Calculated properties

Compound  Case  Functional  Remark  WBI of the Ge–H bond to the leaving group  q_IAO(central Ge) [e]  Intrinsic atomic orbital (IAO) charge of the departing hydrogen [e]  Wiberg index of the developing Ge···O bond
transition state in the aqueous oxidation of the Ge-H bond of GeH(SiH3)2-H (a cluster model of SiGe) by peracetic acid with HF  3 further explicit waters, etchant at 1 mol/L, its parts already together, one-step oxidation; at this point: Ge-O forms, H-O forms, Ge-H breaks, O-O breaks and 2 H transfers  ωB97M-V/SMD//B3LYP-D4  probably too high, as this functional overestimates saddles with a long O-O bond  0.67  0.10  0.02  0.11
transition state in the aqueous oxidation of the Ge-H bond of Ge(SiH3)3-H (a cluster model of SiGe) by H2O2 with NH3  3 further explicit waters, etchant at 1 mol/L, its parts already together, one-step oxidation; at this point: Ge-O forms, H-O forms, Ge-H breaks, O-O breaks and H transfer  ωB97M-V/SMD//B3LYP-D4  probably too high, as this functional overestimates saddles with a long O-O bond  0.62  -0.11  0.09  0.16